{"compound": "MgGeO₂", "space_group": "P4/nmm, tetragonal", "method": "DFT (LDA)", "remark": "doubtful", "mh* (harmonic average over directions) [m_0]": 1.545}
{"compound": "ordered Si₀.₅Ge₀.₅O₂", "space_group": "P1, triclinic", "method": "SCAN", "remark": "doubtful", "mh* (harmonic average over directions) [m_0]": 5.545}
{"compound": "Ge2SSe", "space_group": "P21/m", "method": "rev-vdW-DF2", "mh* (harmonic average over directions) [m_0]": 0.485}
{"compound": "ordered ScGa₀.₅Al₀.₅O₃", "space_group": "R3, rhombohedral", "method": "DFT-PBE", "mh* (harmonic average over directions) [m_0]": 1.657}
{"compound": "Hf2SiGeO8", "space_group": "Imm2", "method": "DFT-r2SCAN", "mh* (harmonic average over directions) [m_0]": 1.702}
{"compound": "ordered AlP₀.₄As₀.₆", "space_group": "Imm2, orthorhombic", "method": "r²SCAN+D3(BJ)", "mh* (harmonic average over directions) [m_0]": 0.355}
{"compound": "Ba3Ti2SnO9", "space_group": "Cmmm", "method": "PBEsol+U", "remark": "doubtful", "mh* (harmonic average over directions) [m_0]": 1.136}
{"compound": "YSeH", "space_group": "P6̄m2, hexagonal", "system": "biaxially strained by +1% in the (0001) plane", "method": "revPBE", "mh* (harmonic average over directions) [m_0]": 0.224, "strain energy Es [meV/atom]": 1.640, "average in-plane stress (tensile positive) [GPa]": 1.882}